First-principles data

Q: What does GGA-PBE give for KTlSnF6 [P3m1] (remark: without LO-TO splitting)?
A: The highest phonon wavenumber at q = 0 (without LO–TO splitting) is 522 cm^-1.

Q: What does GGA-PBE give for Au2I3 [R-3c]?
A: The lowest optical phonon frequency at Γ (imaginary shown as negative) is -32.55 cm^-1.

Task: estimate the Tersoff (force field) result for GeSi4 [R-3m] (+1.5% uniaxial strain along [1-100], other dimensions held).
Answer: E_strained − E_unstrained 2.526 meV atom⁻¹ and tension-positive uniaxial stress 2.585 GPa

Q: What does MACE-MPA-0 (machine-learned potential) give for HZO (HfZrO4) [Pc] (-1% uniaxial strain along [010])?
A: The cell volume per atom is 11.5 Å³ per atom.

Q: What does GGA-PBEsol give for In3Ga2AlN6 [P3m1] (+0.5% uniaxial strain along [0001])?
A: The a-axis lattice constant is 3.330 angstrom, the cell parameter along the c axis is 16.60 angstrom, the D_calc is 6.198 g/cm^3, the ⟨dNN⟩ is 2.006 angstrom, the min. N–1NN distance is 1.887 angstrom and the longest N–neighbour distance in the first coordination sphere is 2.175 angstrom.

Q: What does PBE+D3 give for Al2SeS [R3m]?
A: The formation energy from the elements is -0.82 eV/atom.

Task: estimate the GGA-PBEsol result for Hf2ZrGeSi2N8 [C2] (+2% uniaxial strain along [010], other dimensions held).
Answer: E_strained − E_unstrained 3.902 meV atom⁻¹ and tension-positive uniaxial stress 5.426 GPa

Task: estimate the revPBE result for InScAl2Sb4 [Pmm2].
Answer: effective mass of electrons 0.20 m0